Computed values

r2SCAN gives orthorhombic Fe₂Sc₃Si₃ [Cmcm] a net magnetic moment of 0.00 μB/atom. r2SCAN predicts that hexagonal Zn₃Ni₂Mg [P6/mmm] has a states at the Fermi level of 0.51 per eV per atom.